Relaxed structures from a DFT study of a C vacancy near the interface of SiO2 on the polar faces of 4H-SiC (model 3)

They can include metastable forms and reference structures, such as a clean host or a free molecule. Learned potentials proposed many of the starting structures, and made any amorphous part.

A periodic cell (C90H8O62Si119, charge -1, net moment 1 μB), relaxed in r2SCAN:
279
Lattice="11.0972 0 0 -0.4268 11.089 0 -0.2774 0.1456 26.3739" pbc="T T T"
C 8.005 0.858 0.616
C 7.114 3.806 0.65
C 4.103 4.518 0.596
C 3.235 7.507 0.579
C 5.442 9.661 0.616
C -0.001 0.074 0.741
C 5.008 1.543 0.68
C 1.936 2.203 0.747
C 10.107 3.042 0.727
C 1.125 5.244 0.742
C 9.255 6.019 0.811
C 6.285 6.742 0.761
C 0.277 8.203 0.795
C 2.37 10.427 0.819
C 8.403 9.073 0.951
Si 3.7 2.764 1.223
Si 9.733 1.285 1.266
Si 6.724 2.068 1.286
Si 0.705 3.516 1.333
Si 8.825 4.276 1.317
Si 5.834 5.008 1.297
Si 2.842 5.758 1.259
Si 4.985 7.971 1.293
Si 4.146 10.892 1.25
Si -0.137 6.48 1.373
Si 7.98 7.257 1.393
Si 1.988 8.677 1.37
Si 10.174 9.48 1.431
Si 6.981 10.366 1.471
Si 1.595 0.559 1.613
C 9.727 1.27 3.193
C 6.742 2.022 3.165
C 3.726 2.756 3.15
C 0.746 3.497 3.224
C 8.851 4.243 3.21
C 5.857 4.975 3.187
C 2.879 5.725 3.17
C 5.002 7.933 3.19
C 4.161 10.865 3.156
C -0.104 6.46 3.255
C 8.005 7.229 3.261
C 2.029 8.66 3.254
C 10.173 9.425 3.3
C 1.618 0.54 3.403
Si 6.453 0.136 3.567
Si 8.441 2.501 3.813
Si 5.45 3.23 3.799
Si 2.461 3.993 3.814
Si 7.57 5.48 3.839
Si 4.586 6.214 3.817
Si 3.745 9.16 3.834
Si 3.369 1.031 3.86
Si 0.306 1.783 3.894
Si 10.563 4.733 3.852
Si 1.608 6.939 3.862
Si 9.72 7.699 3.886
Si 6.733 8.491 3.91
Si 0.764 9.884 3.942
Si 8.836 10.623 3.925
C 6.363 0.233 5.633
C 8.459 2.494 5.72
C 5.459 3.23 5.703
C 2.475 3.984 5.724
C 7.589 5.454 5.736
C 4.596 6.196 5.722
C 3.755 9.148 5.739
C 3.356 1.026 5.752
C 0.338 1.775 5.779
C 10.583 4.727 5.751
C 1.621 6.936 5.76
C 9.729 7.683 5.781
C 6.731 8.385 5.798
C 0.781 9.886 5.817
C 8.91 10.634 5.816
Si 6.747 1.969 6.287
Si 3.761 2.753 6.349
Si 8.875 4.221 6.347
Si 5.878 4.959 6.336
Si 4.223 10.869 6.32
Si 1.634 0.538 6.389
Si 9.735 1.271 6.385
Si 0.771 3.5 6.374
Si 2.899 5.704 6.364
Si -0.085 6.451 6.385
Si 8.019 7.173 6.379
Si 5.025 7.911 6.373
Si 2.061 8.655 6.398
Si 10.169 9.401 6.423
Si 7.182 10.123 6.36
C 6.739 1.988 8.2
C 3.751 2.753 8.24
C 8.888 4.229 8.237
C 5.877 4.964 8.23
C 4.191 10.872 8.232
C 1.625 0.538 8.291
C 9.735 1.269 8.266
C 0.778 3.497 8.271
C 2.897 5.706 8.264
C -0.074 6.457 8.282
C 8.033 7.18 8.266
C 5.019 7.912 8.267
C 2.053 8.656 8.296
C 10.166 9.399 8.316
C 7.175 10.121 8.263
Si 5.025 1.513 8.847
Si 7.17 3.725 8.817
Si 8.024 0.762 8.854
Si 2.059 2.266 8.908
Si 10.163 2.988 8.874
Si 4.168 4.469 8.878
Si 1.197 5.221 8.908
Si 9.316 5.959 8.883
Si 6.323 6.692 8.865
Si 3.321 7.42 8.92
Si 0.348 8.178 8.946
Si 8.459 8.898 8.92
Si 5.463 9.64 8.875
Si 2.484 10.386 8.896
Si -0.516 11.131 8.926
C 8.017 0.755 10.734
C 5.01 1.518 10.743
C 7.174 3.735 10.691
C 6.331 6.697 10.75
C 2.059 2.273 10.824
C 10.164 2.979 10.758
C 4.16 4.473 10.778
C 1.191 5.226 10.815
C 9.333 5.966 10.773
C 3.312 7.417 10.836
C 8.469 8.889 10.841
C 5.456 9.634 10.769
C 2.473 10.392 10.803
C -0.525 11.139 10.843
C 0.352 8.194 10.872
Si 6.735 2.005 11.277
Si 8.892 4.229 11.309
Si 5.888 4.968 11.304
Si 1.623 0.544 11.433
Si 9.681 1.278 11.423
Si 0.754 3.501 11.411
Si 8.037 7.143 11.437
Si 5.037 7.904 11.389
Si 7.168 10.124 11.386
Si 4.187 10.877 11.383
Si 3.776 2.763 11.457
Si 2.886 5.687 11.473
Si -0.072 6.463 11.465
Si 2.065 8.684 11.489
Si 10.163 9.423 11.515
C 6.728 1.988 13.092
C 8.917 4.243 13.136
C 5.869 4.976 13.125
C 1.621 0.579 13.322
C 0.723 3.509 13.295
C 5.042 7.873 13.269
C 7.153 10.102 13.268
C 4.204 10.876 13.273
C 9.626 1.29 13.355
C 3.805 2.772 13.447
C 2.879 5.668 13.44
C -0.049 6.477 13.39
C 8.04 7.1 13.372
C 2.095 8.714 13.43
C 10.167 9.451 13.487
Si 6.335 0.326 13.772
Si 0.253 1.785 13.842
Si 6.753 8.345 13.849
Si 3.374 1.016 13.914
Si 8.296 2.643 13.86
Si 5.66 3.29 13.89
Si 10.525 4.749 13.888
Si 7.548 5.255 13.885
Si 4.647 6.131 13.866
Si 2.403 3.906 14.041
Si 1.663 6.988 14.035
Si 9.729 7.674 14.021
Si 3.867 9.155 13.961
Si 8.79 10.654 14.004
Si 0.82 9.985 14.069
C 7.174 3.717 15.113
O 6.453 0.553 15.392
O 3.437 0.842 15.541
O 0.106 1.858 15.458
O 10.221 4.815 15.523
O 4.866 5.936 15.483
H 9.716 7.639 15.505
O 6.714 8.251 15.479
O 4.234 9.145 15.599
O 8.466 10.683 15.643
O 2.064 3.632 15.681
O 1.781 7.192 15.675
O 1.028 10.237 15.719
H 7.178 3.71 16.199
Si 1.027 2.642 16.522
Si 5.555 8.749 16.496
Si 7.115 11.107 16.459
Si 2.414 0.163 16.592
Si 10.521 4.873 17.108
Si 4.715 6.051 17.078
Si 1.868 6.753 17.229
O 1.719 1.441 17.34
O 6.305 9.953 17.286
O 7.908 1.203 17.478
O 0.018 3.421 17.52
O 0.594 5.868 17.508
O 3.181 5.868 17.495
O 5.208 7.54 17.513
O 5.518 4.877 17.819
O 2.743 10.53 17.811
O 9.329 5.477 18.031
O 1.832 7.856 18.411
Si 7.597 1.673 18.972
O 7.029 3.185 19.018
Si 5.725 4.115 19.227
Si 9.624 6.268 19.447
O 10.51 7.645 19.413
Si 2.583 10.537 19.423
O 4.461 3.189 19.642
O 6.522 0.686 19.695
Si 0.911 8.222 19.708
O 8.989 1.636 19.798
O 1.153 9.836 19.819
O 3.83 9.625 19.929
O 8.17 6.687 19.994
O 3.056 0.949 20.052
O 5.99 5.223 20.372
O 10.404 5.179 20.376
O 5.879 7.881 20.505
Si 3.83 2.189 20.765
Si 6.779 6.571 20.8
Si 4.774 8.937 21.049
O 1.356 7.63 21.157
Si 6.265 0.609 21.309
Si 9.034 1.715 21.409
O 5.004 1.544 21.676
O 2.896 3.053 21.752
O 5.577 10.165 21.757
O 9.393 3.213 21.862
Si 10.339 4.52 21.852
O 10.092 0.655 22.001
O 7.579 1.264 21.985
O 3.81 8.117 22.039
O 2.774 5.7 22.084
Si 2.455 7.278 22.298
O 7.134 6.44 22.375
O 0.678 4.148 22.463
Si 2.282 4.259 22.635
O 9.655 5.622 22.798
O 8.705 9.661 23.332
Si 8.264 6.054 23.46
Si 9.468 11.084 23.461
O 1.979 7.608 23.844
O -0.155 11.051 24.109
O 2.701 4.197 24.209
O 8.999 0.895 24.441
O 8.637 7.328 24.369
O 7.781 4.927 24.479
O 6.382 8.624 24.466
Si 7.986 8.781 24.492
O 7.079 2.46 24.615
O 5.274 4.206 24.581
O 3.907 9.14 24.637
O 5.936 11.122 24.627
O 4.037 6.439 24.746
Si 3.129 7.765 25.047
Si 3.904 4.856 25.11
Si 7.552 1.031 25.166
Si 6.744 3.911 25.178
Si 5.338 9.697 25.159
Si 0.789 0.404 25.567
O 1.347 1.972 25.7
O 1.697 10.538 25.768
O 8.326 9.521 25.887
H 4.74 1.675 25.954
H 9.865 3.202 26.002
H 0.793 5.383 26.017
H 6.056 6.885 26.041
H 9.007 6.187 26.097
H -0.001 8.356 26.071

A periodic cell (C90H8O62Si119), relaxed in r2SCAN:
279
Lattice="11.0972 0 0 -0.4268 11.089 0 -0.2774 0.1456 26.3739" pbc="T T T"
C 8.036 0.81 0.549
C 5.532 9.619 0.472
C 4.135 4.479 0.59
C 3.279 7.47 0.567
Si 7.37 10.051 0.573
C 5.04 1.505 0.666
C 1.958 2.146 0.734
C 10.136 2.989 0.728
C 7.145 3.737 0.67
C 1.164 5.193 0.746
C -0.407 11.089 0.721
C 9.29 5.958 0.843
C 6.346 6.682 0.771
C 0.327 8.141 0.797
C 2.427 10.38 0.81
Si 9.755 1.222 1.212
Si 3.725 2.723 1.2
Si 2.88 5.721 1.248
Si 5.057 7.941 1.206
Si 4.239 10.846 1.2
Si 6.759 1.979 1.257
Si 0.733 3.465 1.323
Si 8.853 4.219 1.322
Si 5.869 4.954 1.294
C 8.453 8.905 1.256
Si -0.1 6.425 1.374
Si 2.03 8.631 1.355
Si 10.168 9.383 1.4
Si 8.03 7.197 1.459
Si 1.624 0.496 1.589
C 3.742 2.716 3.142
C 5.067 7.943 3.146
C 4.227 10.826 3.149
C 9.71 1.192 3.164
C 6.764 1.943 3.171
C 0.759 3.445 3.222
C 8.872 4.181 3.225
C 5.884 4.925 3.194
C 2.915 5.7 3.167
C -0.071 6.409 3.262
C 8.033 7.113 3.339
C 2.066 8.625 3.251
C 10.223 9.366 3.314
C 1.639 0.49 3.387
Si 8.459 2.453 3.827
Si 5.453 3.197 3.805
Si 2.48 3.959 3.813
Si 4.623 6.182 3.811
Si 3.773 9.126 3.835
Si 6.329 0.241 3.864
Si 3.374 1.004 3.855
Si 0.327 1.73 3.888
Si 10.584 4.686 3.862
Si 7.59 5.394 3.889
Si 1.635 6.903 3.866
Si 9.754 7.636 3.905
Si 6.77 8.372 3.872
Si 8.925 10.574 3.88
Si 0.804 9.841 3.957
C 6.325 0.248 5.743
C 8.458 2.462 5.731
C 5.463 3.208 5.711
C 2.485 3.958 5.723
C 4.614 6.181 5.717
C 3.764 9.132 5.741
C 3.354 1 5.751
C 0.338 1.739 5.773
C 10.592 4.694 5.76
C 7.594 5.41 5.773
C 1.635 6.91 5.764
C 9.748 7.646 5.792
C 6.743 8.39 5.753
C 0.791 9.861 5.829
C 8.886 10.597 5.762
Si 1.635 0.511 6.403
Si 9.733 1.244 6.383
Si 6.747 1.985 6.351
Si 3.762 2.729 6.361
Si 0.779 3.47 6.38
Si 8.887 4.191 6.373
Si 5.882 4.936 6.359
Si 2.911 5.681 6.37
Si -0.069 6.418 6.399
Si 8.035 7.147 6.379
Si 5.029 7.897 6.372
Si 2.067 8.627 6.412
Si 10.173 9.364 6.42
Si 7.178 10.105 6.389
Si 4.186 10.848 6.379
C 6.741 1.981 8.233
C 3.752 2.734 8.247
C 5.876 4.946 8.244
C 1.626 0.519 8.298
C 9.736 1.24 8.26
C 0.782 3.473 8.274
C 8.894 4.205 8.252
C 2.904 5.686 8.265
C -0.069 6.435 8.289
C 8.032 7.165 8.262
C 5.029 7.897 8.262
C 2.058 8.637 8.303
C 10.164 9.383 8.31
C 7.177 10.104 8.268
C 4.182 10.854 8.262
Si 7.174 3.718 8.845
Si 8.028 0.748 8.871
Si 5.022 1.501 8.873
Si 2.06 2.247 8.923
Si 10.168 2.965 8.885
Si 4.169 4.451 8.894
Si 1.202 5.2 8.918
Si 9.319 5.941 8.893
Si 6.325 6.674 8.877
Si 3.326 7.4 8.929
Si 8.463 8.877 8.933
Si 5.462 9.621 8.892
Si 2.476 10.366 8.921
Si -0.514 11.11 8.936
Si 0.35 8.158 8.953
C 8.018 0.741 10.743
C 7.175 3.726 10.708
C 5.01 1.506 10.758
C 2.06 2.26 10.832
C 10.164 2.962 10.764
C 4.159 4.46 10.789
C 1.192 5.212 10.819
C 9.332 5.953 10.778
C 6.331 6.686 10.756
C 3.315 7.403 10.839
C 8.47 8.876 10.846
C 5.458 9.622 10.776
C 2.47 10.379 10.815
C -0.526 11.124 10.847
C 0.352 8.18 10.874
Si 6.736 1.994 11.293
Si 8.895 4.217 11.324
Si 5.887 4.957 11.321
Si 1.62 0.533 11.448
Si 9.682 1.264 11.438
Si 0.754 3.488 11.424
Si 5.038 7.892 11.402
Si 7.169 10.111 11.4
Si 4.186 10.866 11.398
Si 3.775 2.752 11.476
Si 2.886 5.674 11.486
Si -0.072 6.449 11.474
Si 8.036 7.13 11.451
Si 2.065 8.671 11.5
Si 10.164 9.41 11.527
C 6.728 1.981 13.102
C 8.917 4.235 13.148
C 5.865 4.97 13.138
C 1.617 0.572 13.33
C 0.72 3.502 13.305
C 5.041 7.868 13.275
C 7.153 10.094 13.275
C 4.203 10.87 13.28
C 9.626 1.281 13.362
C 2.876 5.661 13.446
C -0.052 6.468 13.394
C 8.037 7.092 13.381
C 2.094 8.707 13.434
C 3.803 2.765 13.455
C 10.166 9.442 13.491
Si 6.336 0.319 13.784
Si 3.372 1.01 13.924
Si 0.251 1.78 13.855
Si 8.295 2.635 13.874
Si 5.658 3.283 13.903
Si 10.522 4.743 13.908
Si 7.546 5.247 13.898
Si 4.642 6.129 13.877
Si 6.751 8.338 13.863
Si 1.659 6.982 14.042
Si 9.728 7.665 14.031
Si 3.866 9.15 13.971
Si 8.79 10.646 14.014
Si 2.4 3.9 14.054
Si 0.818 9.977 14.078
C 7.172 3.71 15.124
O 6.459 0.553 15.398
O 3.432 0.838 15.547
O 0.096 1.864 15.467
O 10.211 4.819 15.541
O 4.856 5.953 15.491
H 9.717 7.634 15.514
O 6.711 8.254 15.49
O 4.235 9.154 15.602
O 8.47 10.678 15.648
O 2.06 3.631 15.688
O 1.765 7.197 15.676
O 1.023 10.234 15.722
H 7.174 3.706 16.209
Si 1.02 2.645 16.535
Si 5.555 8.764 16.509
Si 7.125 11.116 16.47
Si 2.406 0.163 16.6
Si 10.513 4.878 17.132
Si 4.697 6.078 17.086
Si 1.85 6.771 17.236
O 1.71 1.44 17.345
O 6.312 9.965 17.295
O 7.932 1.225 17.467
O 0.016 3.427 17.533
O 0.583 5.879 17.517
O 3.164 5.892 17.499
O 5.194 7.563 17.524
O 5.501 4.909 17.821
O 2.734 10.533 17.815
O 9.329 5.471 18.072
O 1.809 7.884 18.405
Si 7.602 1.725 18.951
O 6.985 3.212 18.983
Si 5.693 4.145 19.227
O 10.485 7.686 19.398
Si 2.572 10.55 19.428
Si 9.6 6.311 19.467
O 4.415 3.237 19.638
O 6.549 0.711 19.667
Si 0.888 8.247 19.704
O 8.992 1.776 19.777
O 1.14 9.857 19.828
O 3.811 9.625 19.918
O 8.136 6.738 19.979
O 3.063 0.959 20.057
O 5.978 5.242 20.38
O 10.367 5.284 20.469
O 5.856 7.901 20.53
Si 3.816 2.217 20.761
Si 6.761 6.593 20.804
O 1.333 7.632 21.146
Si 4.751 8.962 21.052
Si 6.277 0.651 21.277
Si 9.049 1.828 21.388
O 5.032 1.611 21.645
O 5.544 10.216 21.729
O 2.854 3.047 21.758
O 10.2 0.818 21.911
O 7.615 1.273 21.947
O 9.328 3.327 21.906
Si 10.3 4.619 21.941
O 3.775 8.147 22.044
O 2.779 5.696 22.051
Si 2.439 7.269 22.274
O 7.138 6.459 22.375
O 0.65 4.208 22.512
Si 2.264 4.272 22.63
O 9.652 5.716 22.938
O 8.715 9.769 23.051
Si 9.519 11.169 23.322
Si 8.229 6.178 23.528
O 1.959 7.531 23.838
O 6.201 8.758 24.076
O -0.153 11.009 24.076
O 2.716 4.213 24.201
Si 7.804 9.002 24.162
O 9.056 1.045 24.253
O 8.479 7.553 24.366
O 6.161 0.207 24.537
O 7.18 2.501 24.598
O 5.298 4.169 24.595
O 7.735 5.073 24.578
O 3.768 9.17 24.6
O 4.079 6.437 24.744
Si 5.22 9.783 24.941
Si 7.596 0.989 25.016
Si 3.114 7.731 25.018
Si 3.933 4.846 25.092
Si 6.782 3.915 25.182
O 7.787 10.117 25.353
Si 0.799 0.36 25.535
O 1.348 1.933 25.688
O 1.722 10.517 25.766
H 4.787 1.647 25.941
H 9.882 3.165 26.002
H 0.827 5.334 26.021
H 9.004 6.171 26.129
H 6.181 6.829 26.053
H 0.035 8.283 26.072

A periodic cell (C90H8O62Si119), relaxed in r2SCAN:
279
Lattice="11.0972 0 0 -0.4268 11.089 0 -0.2774 0.1456 26.3739" pbc="T T T"
C 4.112 4.465 0.593
C 3.223 7.443 0.554
C 5.442 9.573 0.63
C 5.029 1.497 0.705
C 10.104 2.962 0.732
C 7.132 3.728 0.69
C 1.13 5.189 0.732
C 6.29 6.668 0.733
C 0.022 0.027 0.761
C 7.992 0.663 0.792
C 1.945 2.16 0.75
C 9.299 5.917 0.761
C 0.303 8.164 0.795
C 8.494 8.914 0.788
C 2.408 10.393 0.851
Si 3.71 2.724 1.228
Si 2.842 5.704 1.247
Si 9.749 1.219 1.307
Si 6.736 1.986 1.336
Si 0.706 3.468 1.333
Si 8.845 4.21 1.321
Si 5.839 4.946 1.296
Si 8.025 7.143 1.297
Si 4.952 7.882 1.254
Si 4.198 10.853 1.279
Si -0.118 6.438 1.355
Si 2.005 8.642 1.359
Si 10.185 9.432 1.412
Si 7.077 9.944 1.46
Si 1.616 0.523 1.623
C 4.949 7.899 3.147
C 9.76 1.323 3.22
C 6.752 2.056 3.214
C 3.733 2.751 3.16
C 0.753 3.506 3.226
C 8.865 4.251 3.213
C 5.854 4.974 3.185
C 2.873 5.719 3.162
C -0.103 6.476 3.24
C 8.026 7.175 3.182
C 2.015 8.68 3.248
C 4.286 10.866 3.199
C 10.072 9.468 3.289
C 1.641 0.542 3.412
Si 6.7 8.432 3.599
Si 8.462 2.546 3.846
Si 5.44 3.26 3.823
Si 2.461 3.997 3.82
Si 7.571 5.47 3.827
Si 4.571 6.199 3.814
Si 3.746 9.17 3.841
Si 6.478 0.342 3.912
Si 3.396 1.036 3.883
Si 0.34 1.808 3.915
Si 10.571 4.751 3.856
Si 1.607 6.949 3.857
Si 9.702 7.71 3.862
Si 0.725 9.902 3.94
Si 8.792 10.787 3.959
C 6.737 8.497 5.61
C 8.449 2.535 5.744
C 5.45 3.273 5.721
C 2.473 4.013 5.726
C 7.579 5.496 5.721
C 4.595 6.233 5.71
C 3.742 9.191 5.735
C 6.315 0.326 5.779
C 3.344 1.055 5.768
C 0.337 1.807 5.791
C 10.581 4.756 5.751
C 1.618 6.963 5.752
C 9.726 7.715 5.753
C 0.762 9.914 5.811
C 8.893 10.686 5.822
Si 5.871 5.003 6.343
Si 8.005 7.239 6.314
Si 5.034 7.967 6.315
Si 1.622 0.566 6.402
Si 9.732 1.32 6.409
Si 6.736 2.053 6.366
Si 3.751 2.786 6.368
Si 0.77 3.534 6.386
Si 8.871 4.27 6.357
Si 2.897 5.737 6.365
Si -0.09 6.483 6.379
Si 2.048 8.682 6.396
Si 10.154 9.431 6.419
Si 7.17 10.172 6.368
Si 4.182 10.907 6.381
C 6.732 2.039 8.242
C 3.742 2.786 8.249
C 8.879 4.27 8.237
C 5.871 5.002 8.23
C 8.013 7.23 8.217
C 5.03 7.954 8.223
C 1.616 0.568 8.296
C 9.728 1.305 8.275
C 0.771 3.532 8.275
C 2.893 5.739 8.257
C -0.082 6.494 8.271
C 2.046 8.69 8.288
C 10.156 9.432 8.307
C 7.165 10.151 8.256
C 4.172 10.904 8.263
Si 7.164 3.773 8.839
Si 10.999 0.073 8.934
Si 8.018 0.797 8.866
Si 5.012 1.55 8.873
Si 2.049 2.298 8.919
Si 10.156 3.028 8.883
Si 4.162 4.504 8.884
Si 1.189 5.258 8.909
Si 9.302 6.004 8.866
Si 6.316 6.732 8.852
Si 3.323 7.456 8.903
Si 0.341 8.211 8.944
Si 8.45 8.93 8.916
Si 5.455 9.67 8.879
Si 2.468 10.415 8.916
C 8.009 0.783 10.738
C 7.168 3.771 10.701
C 6.325 6.731 10.736
C -0.106 0.08 10.844
C 5.001 1.548 10.758
C 2.052 2.303 10.828
C 10.155 3.012 10.76
C 4.153 4.503 10.779
C 1.183 5.258 10.81
C 9.321 6.003 10.757
C 3.31 7.449 10.82
C 8.462 8.919 10.832
C 5.45 9.662 10.766
C 2.463 10.42 10.811
C 0.346 8.224 10.865
Si 6.729 2.036 11.287
Si 8.885 4.266 11.311
Si 5.881 5.002 11.306
Si 1.615 0.573 11.442
Si 9.674 1.308 11.43
Si 0.747 3.532 11.415
Si 8.029 7.175 11.434
Si 5.032 7.933 11.388
Si 7.161 10.151 11.39
Si 4.179 10.904 11.393
Si 3.768 2.794 11.469
Si 2.88 5.718 11.47
Si -0.081 6.494 11.462
Si 2.06 8.71 11.489
Si 10.157 9.451 11.516
C 6.723 2.014 13.098
C 8.911 4.274 13.133
C 5.864 5.005 13.123
C 1.615 0.604 13.325
C 0.716 3.535 13.296
C 5.035 7.897 13.264
C 7.147 10.126 13.266
C 4.199 10.898 13.278
C 9.62 1.316 13.357
C 2.872 5.693 13.433
C -0.057 6.502 13.384
C 8.034 7.127 13.362
C 2.089 8.736 13.427
C 3.8 2.797 13.452
C 10.161 9.476 13.48
Si 6.331 0.35 13.779
Si 0.248 1.81 13.846
Si 6.746 8.367 13.847
Si 3.369 1.039 13.922
Si 8.291 2.672 13.863
Si 5.655 3.319 13.893
Si 10.519 4.774 13.889
Si 7.543 5.284 13.884
Si 4.639 6.155 13.864
Si 2.396 3.931 14.045
Si 1.657 7.011 14.033
Si 9.722 7.699 14.018
Si 3.862 9.175 13.965
Si 8.785 10.677 14.004
Si 0.814 10.008 14.068
C 7.171 3.748 15.112
O 6.456 0.57 15.397
O 3.432 0.851 15.546
O 0.105 1.874 15.459
O 10.209 4.829 15.519
O 4.855 5.948 15.476
H 9.707 7.664 15.501
O 6.707 8.258 15.473
O 4.229 9.151 15.6
O 8.463 10.688 15.639
O 2.059 3.65 15.681
O 1.779 7.205 15.671
O 1.018 10.254 15.714
H 7.177 3.741 16.198
Si 1.027 2.655 16.527
Si 5.55 8.747 16.498
Si 7.114 11.107 16.462
Si 2.407 0.172 16.597
Si 10.511 4.879 17.105
Si 4.71 6.044 17.074
Si 1.863 6.755 17.223
O 1.719 1.453 17.343
O 6.3 9.953 17.284
O 7.92 1.192 17.488
O 0.011 3.431 17.519
O 0.582 5.879 17.493
O 3.174 5.867 17.488
O 5.211 7.532 17.511
O 5.508 4.852 17.795
O 2.725 10.517 17.808
O 9.317 5.474 18.03
O 1.826 7.85 18.411
Si 7.603 1.653 18.982
O 7.034 3.165 19.018
Si 5.717 4.085 19.202
O 10.501 7.625 19.424
Si 2.586 10.503 19.422
Si 9.623 6.243 19.454
O 4.46 3.15 19.615
O 6.531 0.664 19.707
Si 0.903 8.199 19.711
O 8.99 1.597 19.819
O 1.159 9.808 19.839
O 3.84 9.588 19.911
O 8.176 6.64 20.035
O 3.069 0.909 20.057
O 5.959 5.201 20.343
O 10.424 5.141 20.355
O 5.893 7.855 20.533
Si 3.84 2.158 20.75
Si 6.766 6.522 20.805
Si 4.774 8.911 21.046
O 1.351 7.584 21.152
Si 6.268 0.586 21.319
Si 9.034 1.682 21.428
O 5.016 1.535 21.678
O 2.897 3.018 21.731
Si 10.353 4.48 21.828
O 5.561 10.144 21.769
O 9.395 3.183 21.861
O 7.583 1.225 22.016
O 3.802 8.094 22.035
O 10.1 0.652 22.056
O 2.793 5.66 22.076
Si 2.459 7.235 22.279
O 7.089 6.328 22.385
O 0.686 4.119 22.46
Si 2.292 4.219 22.617
O 9.649 5.575 22.766
O 8.717 9.597 23.255
Si 8.248 5.945 23.436
Si 9.471 11.02 23.481
O 1.986 7.544 23.835
O -0.149 10.974 24.137
O 2.725 4.14 24.192
O 8.62 7.226 24.331
Si 8.023 8.697 24.411
O 9.007 0.766 24.532
O 7.809 4.804 24.469
O 6.416 8.568 24.494
O 5.303 4.11 24.611
O 3.921 9.067 24.644
O 4.061 6.37 24.741
O 5.943 11.048 24.68
O 7.125 2.34 24.773
Si 3.134 7.687 25.024
Si 3.925 4.785 25.097
Si 6.771 3.823 25.215
Si 5.345 9.618 25.166
Si 7.573 0.89 25.28
Si 0.806 0.373 25.574
O 1.335 1.952 25.703
O 8.504 9.41 25.776
O 1.748 10.552 25.795
H 4.779 1.635 25.98
H 9.862 3.134 26.008
H 0.797 5.332 26.007
H 9.081 6.061 26.049
H 6.029 6.804 26.011
H 0.009 8.341 26.071
